We ran r2SCAN+rVV10 on Ag2Cu2O3 (space group I41/amd) and found that its theoretical band gap is 0.8 eV. Experiment gives Ag2Cu2O3 (I41/amd) an optical gap of 2.2 eV (direct, RF magnetron sputtered film).
When BaMn2N2 (space group I4/mmm) is calculated with HSE06 hybrid DFT, the theoretical band gap is 1.3 eV.
We ran r2SCAN+U on NiMoO3 (space group P1) and found that its theoretical band gap is 0.6 eV.
When LaTa2NbN6 (space group P21/c) is calculated with r2SCAN meta-GGA, the theoretical band gap is 1.6 eV.
We ran HSE06 hybrid DFT on Na2CoFeO6 (space group C2/m) and found that its theoretical band gap is 0.0 eV.
We ran r2SCAN+D4 on elemental sulfur (space group R-3) and found that its theoretical band gap is 1.9 eV. As measured, S (native sulfur, Fddd) has a band gap of 2.6 eV (approximate).
We ran HSE06 hybrid DFT on CsKAg4Te2Se (space group C2/m) and found that its theoretical band gap is 0.8 eV.
When Cr3WO6 (space group R3) is calculated with r2SCAN+U, the theoretical band gap is 1.7 eV.